{"formula": "initially bare Si(111)-(2×2) adatom–rest-atom surface after adsorption of 2.0 HBr per nm²", "case": "1.53 nm² supercell", "xc": "r2SCAN+rVV10", "remark": "a rebuilt layer, which a real surface needn't reach; from a provisional projection", "mean ICOHP of the intact back bonds to Si before the modification (surface Si bonded to 1 Br of the added atoms) [eV]": -4.07, "mean ICOHP of the intact back bonds to Si after the modification (surface Si bonded to 1 Br of the added atoms) [eV]": -3.95}